## AlGaIn2P4 (#82), point defect V_In⁰ (site 1 of 2), 32-atom cell
r2SCAN+D3(BJ) results
remark: doubtful
net spin moment of the cell: 0.182 μB
largest spin moment on one atom: 0.023 μB

## GaInN3Sc (#156), point defect Zn_Ga, 1 in 4
r2SCAN results
remark: doubtful: the moment doesn't fit the electron count, so bands are partly filled on this k-mesh
net spin moment of the cell: 0.535 μB
largest spin moment on one atom: 0.086 μB

## indium monosulfide (InS), point defect P_S in a sheet, 12.5% P
r2SCAN results
net spin moment of the cell: 1 μB
largest spin moment on one atom: 0.265 μB

## willemite-II silicon nitride, point defect In_Si, 16.7% In
PBEsol results
net spin moment of the cell: 0.981 μB
largest spin moment on one atom: 0.120 μB

## Al3GaO6 (#146), point defect Sn_Al (site 1 of 3), 1 in 12
PBE results
net spin moment of the cell: 0.926 μB
largest spin moment on one atom: 0.705 μB

## GeO8Sn3 (#65), point defect V_Sn⁰ (site 1 of 2), 48-atom cell
PBEsol results
net spin moment of the cell: 3.926 μB
largest spin moment on one atom: 0.450 μB

## GeO4Si (#65), point defect V_Ge⁰, under +2% of biaxial strain in the (001) plane ({001} on the underlying tetragonal axes), 24-atom cell
PBE results
remark: doubtful: the moment doesn't fit the electron count, so bands are partly filled on this k-mesh
net spin moment of the cell: 3.24 μB
largest spin moment on one atom: 0.483 μB

## Na3As-type sodium phosphide, point defect Ge_P, 1 in 6
PBE results
net spin moment of the cell: 1 μB
largest spin moment on one atom: 0.737 μB

## CuAu-ordered GaInP2, point defect V_P⁰, 32-atom cell
PBE results
remark: doubtful: the moment doesn't fit the electron count, so bands are partly filled on this k-mesh
net spin moment of the cell: 0.635 μB
largest spin moment on one atom: 0.042 μB

## GeSi (#156), point defect Ge_i⁰, 32-atom cell
HSE06 results
remark: doubtful
net spin moment of the cell: 0.500 μB
largest spin moment on one atom: 0.094 μB

## LiMn2NaO4 (#25), point defect Ni_Mn (site 2 of 2), 25% Ni
vdW-DF-C09 results
net spin moment of the cell: 10.99 μB
largest spin moment on one atom: 3.593 μB

## Heusler Co2SnV, point defect Al_Sn, 1 in 8
PBE results
net spin moment of the cell: 23 μB
largest spin moment on one atom: 1.235 μB

## Ba2O6TiZr (#99), point defect N_O (next to 1 Ti and 1 Zr), 16.7% N
PBEsol results
net spin moment of the cell: 1 μB
largest spin moment on one atom: 0.263 μB

## GeN4Si2 (#6), point defect V_Si⁰ (site 1 of 4), 28-atom cell
r2SCAN results
net spin moment of the cell: 4 μB
largest spin moment on one atom: 0.695 μB

## Al2InN3 (#8), point defect V_In⁰ (site 1 of 2), 36-atom cell
PBEsol+D3 results
net spin moment of the cell: 3 μB
largest spin moment on one atom: 0.662 μB

## N8Si3Sn3 (#174), point defect C_N (next to 3 Si), 1 in 16
PBEsol results
net spin moment of the cell: 0.999 μB
largest spin moment on one atom: 0.364 μB

## AgLiNbO6Ta (#5), point defect Li_i⁰, 30-atom cell
PBE results
remark: doubtful
net spin moment of the cell: 0.251 μB
largest spin moment on one atom: 0.056 μB

## CuRbTe (#129), point defect Zn_Cu, under +1% of biaxial strain in the (001) plane, 25% Zn
PBEsol+U results
remark: doubtful
net spin moment of the cell: 0.268 μB
largest spin moment on one atom: 0.050 μB

## N4Nb2SSeY2 (#187), point defect C_N (3-fold site), 25% C
PBE results
remark: doubtful
net spin moment of the cell: 0.347 μB
largest spin moment on one atom: 0.144 μB

## LiNaClBr (R3m), Se substituting for Br, under -1.5% of biaxial strain in the (0001) plane, 1 in 7
optB86b-vdW results
net spin moment of the cell: 1 μB
largest spin moment on one atom: 0.436 μB

## O4SiSn (#20), point defect V_Si⁰, 24-atom cell
WC results
net spin moment of the cell: 4 μB
largest spin moment on one atom: 1.117 μB

## AlB3N4 (#6), point defect V_B⁰ (site 3 of 3), 32-atom cell
vdW-DF-C09 results
remark: doubtful: the moment doesn't fit the electron count, so bands are partly filled on this k-mesh
net spin moment of the cell: 1.345 μB
largest spin moment on one atom: 0.485 μB

## Mo4S7Se (#156), point defect V_Mo⁰ (site 1 of 4), 48-atom cell
PBE+D3(BJ) results
remark: doubtful: the moment doesn't fit the electron count, so bands are partly filled on this k-mesh
net spin moment of the cell: 1.874 μB
largest spin moment on one atom: 0.191 μB

## Al2B3N5 (#160), point defect Ge_Al (site 2 of 2), 1 in 8
HSE06+D3(BJ) results
remark: doubtful
net spin moment of the cell: 0.250 μB